Simulation summary

When orthorhombic CDyRu2Si (Cmcm, #63) is calculated with r²SCAN, the bare intraband plasma frequency ħω_p is 3.47 eV, the minimum unscreened plasma energy over polarizations is 2.89 eV, the lowest plasmon excitation energy is 19.00 eV, the opaque-surface solar absorptance α_sol is 47 %, the visible light transmission (VLT) through a 10 nm film is 25 % and the hyperbolic spectral bandwidth Δ(ħω) is 0.00 eV.
We ran r²SCAN on tetragonal Au2Si2Th (I4/mmm, #139) and found that its bare intraband plasma frequency ħω_p is 4.26 eV, its minimum unscreened plasma energy over polarizations is 3.57 eV, its lowest plasmon excitation energy is 13.91 eV, its opaque-surface solar absorptance α_sol is 44 %, its visible light transmission (VLT) through a 10 nm film is 18 % and its hyperbolic spectral bandwidth Δ(ħω) is 0.00 eV.